Computed values

Compound, Theory, Remark, "Δ‡H at 298 K (singlet PES, referenced to separated reactants) [kJ mol⁻¹]"
gas-phase ligand exchange between HfH₂F₂ and SiH₄ to form HfH₃F and SiH₃F, r2SCAN-D4//ωB97X-D3(BJ), not checked against measurements; the saddle lies below the separated products, 94.1